Simulation summary

r²SCAN+rVV10 predicts that antipolar orthorhombic Pbca HfO₂ with a barium cation fraction of 6.25% and a compensating oxygen-vacancy concentration of 3.12% of O sites (film constrained in plane to the (111) net of the polar phase, biaxially strained by -2%, own lowest-energy orientation, alloy modeled by one Hf₃₀Ba₂O₆₂ SQS) has a mean Bader charge of Ba of 1.53 e, a mean Bader charge of Hf of 2.71 e and a mean Bader charge of O of -1.36 e. r²SCAN+rVV10 gives Ba-doped m-Hf₀.₅Zr₀.₅O₂ (P21/c), 6.25 cat% Ba, with 3.12% compensating O vacancies (film constrained in plane to the (111) net of the polar phase, biaxially strained by 0%, own lowest-energy orientation, alloy modeled by one Hf₁₅Zr₁₅Ba₂O₆₂ SQS) a mean Bader charge of Ba of 1.55 e, a mean Bader charge of Hf of 2.72 e, a mean Bader charge of Zr of 2.67 e and a mean Bader charge of O of -1.35 e.